1. monoclinic Al5N4As (Cm): DFT-r2SCAN D(E) averaged from about 0.4 eV below to about 0.4 eV above EF 0.089 states/eV per atom
2. Ti6ZnGa (Pm-3): MS-B86bl D(E) averaged from about 0.4 eV below to about 0.4 eV above EF 1.098 states/eV per atom
3. tetragonal Ti5Ru4Zn (P4/mmm): DFT-r2SCAN D(E) averaged from about 0.4 eV below to about 0.4 eV above EF 0.321 states/eV per atom
4. triclinic Rh2Pd13 (P-1): DFT-HSE06 D(E) averaged from about 0.4 eV below to about 0.4 eV above EF 0.627 states/eV per atom, electron spin polarization in an energy window around EF -71.05 %
5. Fe2Pt2PdNi3 (P4mm): GAM D(E) averaged from about 0.4 eV below to about 0.4 eV above EF 0.878 states/eV per atom, electron spin polarization in an energy window around EF -61.85 %, highest spin magnetic moment among all atomic sites 3.308 μ_B
6. monoclinic La3Mo2WN6 (C2/m): LAK D(E) averaged from about 0.4 eV below to about 0.4 eV above EF 0.318 states/eV per atom
7. orthorhombic SrPtCuAl5 (Imm2), neutral aluminum self-interstitial, 32-atom cell: r2SCAN+SOC D(E) averaged from about 0.4 eV below to about 0.4 eV above EF 0.281 states/eV per atom
8. trigonal Hf2Zr2CN3 (P3m1): LAK D(E) averaged from about 0.4 eV below to about 0.4 eV above EF 0.237 states/eV per atom
9. monoclinic Ta2Mo2Se7Te (Pm): DFT-HSE06 D(E) averaged from about 0.4 eV below to about 0.4 eV above EF 0.405 states/eV per atom
10. trigonal HfMn8Al3 (P3m1), neutral hafnium on the aluminum site (next to 3 Al, 1 Hf and 12 Mn), 36-atom cell: r2SCAN+rVV10 (remark: doubtful) D(E) averaged from about 0.4 eV below to about 0.4 eV above EF 0.801 states/eV per atom, electron spin polarization in an energy window around EF -27.52 %, total spin magnetic moment of the cell 21.86 μ_B, highest spin magnetic moment among all atomic sites 3.130 μ_B
11. tetragonal NiAu4Zn3 (P4/mmm), neutral gold vacancy (next to 6 Au and 8 Zn), 32-atom cell: r2SCAN+SOC D(E) averaged from about 0.4 eV below to about 0.4 eV above EF 0.429 states/eV per atom
12. B2 CoGa (Pm-3m), substitutional sodium impurity at the cobalt site, 1 in 16: optPBE-vdW D(E) averaged from about 0.4 eV below to about 0.4 eV above EF 0.542 states/eV per atom, electron spin polarization in an energy window around EF 10.88 %, total spin magnetic moment of the cell 3.947 μ_B, highest spin magnetic moment among all atomic sites 0.371 μ_B
13. NbAuAl (I4mm), neutral Al vacancy, 27-atom cell: DFT-HSE06 D(E) averaged from about 0.4 eV below to about 0.4 eV above EF 0.365 states/eV per atom
14. La8IrPt5 (I-4), neutral Pt-on-La antisite (next to 3 Pt), 28-atom cell: DFT-r2SCAN D(E) averaged from about 0.4 eV below to about 0.4 eV above EF 0.722 states/eV per atom
15. trigonal Sc3Si5 (P31m): rMS-RPBEl D(E) averaged from about 0.4 eV below to about 0.4 eV above EF 0.347 states/eV per atom
16. hexagonal Y2PtSi3 (P6/mmm), substitutional aluminum impurity at the platinum site, 1 in 4: DFT (LDA) D(E) averaged from about 0.4 eV below to about 0.4 eV above EF 0.311 states/eV per atom
17. monoclinic Ag5InSn (C2/c): DFT-HSE06 D(E) averaged from about 0.4 eV below to about 0.4 eV above EF 0.227 states/eV per atom
18. hexagonal HfZrAsP (P-6m2), neutral hafnium on the zirconium site, 32-atom cell: MGGAC D(E) averaged from about 0.4 eV below to about 0.4 eV above EF 0.278 states/eV per atom
19. CrB-type MnB, substitutional zirconium impurity at the manganese site, 1 in 12: SOGGA D(E) averaged from about 0.4 eV below to about 0.4 eV above EF 0.574 states/eV per atom, electron spin polarization in an energy window around EF 19.96 %, total spin magnetic moment of the cell 18.77 μ_B, highest spin magnetic moment among all atomic sites 1.938 μ_B
20. tetragonal La2Pt2Pd4B (I4/mmm), neutral nitrogen interstitial defect, 36-atom cell: AM05 D(E) averaged from about 0.4 eV below to about 0.4 eV above EF 0.297 states/eV per atom
21. tetragonal Fe2Pt9Zn (P4/mmm), neutral iron on the platinum site (site 1 of 4), 48-atom cell: r2SCAN+rVV10 D(E) averaged from about 0.4 eV below to about 0.4 eV above EF 0.642 states/eV per atom, electron spin polarization in an energy window around EF -5.60 %, total spin magnetic moment of the cell 42.06 μ_B, highest spin magnetic moment among all atomic sites 3.588 μ_B
22. ZrSi2 (C2/c): r2SCAN+SOC D(E) averaged from about 0.4 eV below to about 0.4 eV above EF 0.246 states/eV per atom
23. hexagonal PtAu (P63/mmc), (10-10) surface, 14.5 Å film: DFT-r2SCAN D(E) averaged from about 0.4 eV below to about 0.4 eV above EF 0.654 states/eV per atom
24. rhombohedral La2Pd6B (R-3m), substitutional aluminum impurity at the boron site, 1 in 4: DFT-PBEsol D(E) averaged from about 0.4 eV below to about 0.4 eV above EF 0.336 states/eV per atom